With DFT (LDA), we obtain for WMo3S8 (Imm2) a formation energy of -1.14 eV/atom. With MACE-MPA-0 (machine-learned potential), we obtain for Ag₅PdSn₂ (Pmm2, No. 25) a formation energy of -0.10 eV/atom.